DFT results

Crystal; Space group; System; Theory; Result; observed
HfZr2Ge; P4_2/n; (310) surface; PBEsol; E_surf 2.01 J/m^2; -
K8Mg7RuF24; Pm-3m; -; r²SCAN+rVV10; "calculated density 3.43 g/cm³; E_hull (compound itself excluded from the hull) 40 meV/atom; E_coh 4.62 eV atom⁻¹"; -
ZrMnGe; P-62m; -; r2SCAN; "magnitude of the spin polarization at the Fermi level 2 %; energy by which FM order is favored over the best competing order 95 meV per magnetic atom"; -
Ba2BeSb2; Ibam; -; r²SCAN+rVV10; "calculated density 5.18 g/cm³; E_hull (compound itself excluded from the hull) 20 meV/atom; E_coh 3.73 eV atom⁻¹"; -
L12 TiAl3; -; -; r2SCAN; average energy of a set of vacancies 0.69 eV; -
ReIrAl3; Cmcm; -; r2SCAN; "calculated density 11.01 g/cm³; E_hull (compound itself excluded from the hull) 70 meV/atom; E_coh 5.66 eV atom⁻¹; Fermi-level density of states 0.28 per eV per atom"; -
CsNi12N4; P4/mmm; -; r2SCAN; "calculated density 5.81 g/cm³; E_hull (compound itself excluded from the hull) 105 meV/atom; E_coh 4.39 eV atom⁻¹; Fermi-level density of states 0.42 per eV per atom"; -
Ca10(CO3)(PO4)6; P1; -; r2SCAN; mean atomic volume 12.3 Å^3/atom; -
MgHf2ZnAl8; I-4m2; -; r2SCAN; E_form -0.24 eV atom⁻¹; -
MgZr2O5; C2/c; (310) surface; r2SCAN; E_surf 1.12 J/m^2; -
NaNiVO4; P4_122; -; HSE06; calculated lowest direct bandgap 4.17 eV; -
Co15AuGa16; Fm-3m; -; r2SCAN; mean atomic volume 12.0 Å^3/atom; -
CdSnS2; R-3m; -; r²SCAN+rVV10; incompressibility 73 GPa; -
GeS; P2_1/m; -; r²SCAN+rVV10; "calculated density 4.17 g/cm³; E_coh 3.83 eV atom⁻¹"; "GeS (Pnma): cohesive energy 715 kJ/mol (heats of formation); GeS (amorphous): density 3.31 g/cm³ (freshly precipitated powder)"
alpha-Ga2O3; -; H_i center; the study of a defect in DD-RSH-CAM (with r²SCAN+rVV10's lattice and size correction); "DD-RSH-CAM donor level of H_i below the conduction band minimum 0.05 eV; defect acceptor ionization energy E_A − E_V from DD-RSH-CAM 5.93 eV; min(E_T − E_V, E_C − E_T) for the deepest defect level in DD-RSH-CAM 0.05 eV; ΔE_form(H_i, q = +1, E_F = E_VBM) from DD-RSH-CAM with a H2(g) reservoir -2.90 eV"; -
α-Zn2V2O7; C2/c; -; GW (G0W0 from r²SCAN); calculated band gap E_g 4.56 eV; -
γ′-V2O5; Pnma; -; r2SCAN; net spin moment 0.00 μB/atom; -
La2Ru; Pnma; (001) surface; r2SCAN; E_surf 0.74 J/m^2; -
Ti5MoSn3; P63/mcm; neutral Mo vacancy, Mo-rich; r2SCAN; energy of formation 0.32 eV; -
Mg2Cd2TeS3; Pmn2_1; (210) surface; r²SCAN+rVV10; E_surf 0.52 J/m^2; -
Pd5As; C2/m; -; r2SCAN; E_form -0.27 eV atom⁻¹; -
tetragonal inverse spinel Mg2SnO4; -; -; r2SCAN; "calculated density 4.77 g/cm³; E_hull (compound itself excluded from the hull) -9 meV/atom; E_coh 5.07 eV atom⁻¹"; Mg2SnO4 (Fd-3m): density 4.74 g/cm³
V3Ni10Zn; C2/m; (001) surface, ISPIN = 1; r2SCAN; WF 4.68 eV; -
RuIr2Ge7; I4/mmm; (111) surface; r2SCAN; E_surf 1.06 J/m^2; -